Computed values

Compound	Symmetry	Functional	Result
orthorhombic MnNaF₃	Pnma	r2SCAN+rVV10	B_0 70 GPa
AlB2-type LuB₂	P6/mmm	r2SCANh	formation energy per atom -0.8 eV per atom